the trigonal Ta2Nb2CN3(11-20) surface (space group P-3m1) (t_film = 4.6 Å) was studied in optB88-vdW, where its electronic density of states near the Fermi level (within about 0.2 eV) equals 0.510 states/eV per atom. Within PET-OMAD-S (machine-learned potential), the trigonal Cd2ZnSe3(10-10) surface (space group P31m) (t_film = 18.8 Å) is found to have an E_surf of 0.29 J/m^2.